Calculated properties

MgTa2C (R-3m) by MS0 → volume 15.5 A^3/atom
AlB4P5 (R3m, rhombohedral) by hybrid DFT (HSE06) → volume 13.1 A^3/atom
IrNiSi4 (R-3m) by DFT (r2SCAN) → volume 14.2 A^3/atom
TiPt2 (I4/mmm) by DFT (PBEsol) → volume 15.3 A^3/atom
mercury lead chloride (HgPb2Cl4) (C2/m, monoclinic) by vdW-DF2 → volume 38.4 A^3/atom
Ag2La2S5SeSr2 (Cm, monoclinic) by PET-OMAD-S (machine-learned potential) → volume 24.8 A^3/atom
Zr6PtSb2 (P-62m) by DFT (PBEsol) → volume 21.3 A^3/atom
tantalum tungsten sulfide (TaW2S4) (C2/m, monoclinic) by DFT (r2SCAN) → volume 16.5 A^3/atom
strontium palladium fluoride (SrPdF6) (R-3m, rhombohedral) by rev-vdW-DF2 → volume 13.5 A^3/atom
copper indium aluminum sulfide (Cu2InAlS4) (I-4, tetragonal) by PET-MAD-S 1.6 (machine-learned potential) → volume 19.7 A^3/atom
Ge3Sn11 (R3m, rhombohedral) by rev-vdW-DF2 → volume 34.5 A^3/atom
intermetallic MnAu4 (I4/m, tetragonal) by DFT (r2SCAN) → volume 17.0 A^3/atom
KRbSSe (P3m1, trigonal) by PET-MAD-S 1.6 (machine-learned potential) → volume 34.5 A^3/atom
Hf3Se2Te4 (P-3m1, trigonal) by r2SCAN+D3(BJ) → volume 28.8 A^3/atom
indium gallium aluminum antimonide (InGa3AlSb5) (R3m, rhombohedral), -2% biaxial strain in the (0001) plane by HISS → volume 28.7 A^3/atom
calcium iridium rhodium nitride (Ca2IrRhN2) (Pmmm, orthorhombic) by DFT (r2SCAN) → volume 16.3 A^3/atom
Al4S2Se3 (C2/m, monoclinic) by hybrid DFT (HSE06) → volume 19.5 A^3/atom
indium aluminum nitride (In2AlN3) (P3m1, trigonal), -2% biaxial strain in the (0001) plane by DFT (PBEsol) → volume 13.4 A^3/atom
intermetallic SrYCd4 (I-4m2, tetragonal) by DFT (PBEsol) → volume 27.3 A^3/atom
LiNbOsSn (F-43m) by hybrid DFT (HSE06) → volume 15.6 A^3/atom
intermetallic IrCd2 (Fm-3m, cubic) by N12-SX → volume 21.4 A^3/atom
AsIn4P2Sb (I-4, tetragonal) by DFT (PBEsol) → volume 28.2 A^3/atom
O8PbSi2Sn (Cmm2, orthorhombic) by DFT (r2SCAN) → volume 10.2 A^3/atom
CaAuO2 (C2/m) by DFT (r2SCAN) → volume 14.1 A^3/atom